TaGe [#43] was studied in r2SCAN, where its volume equals 17.8 Å³/atom. Within HSE06, K2YBiSe2S2 [#10] is found to have a volume of 28.3 Å³/atom.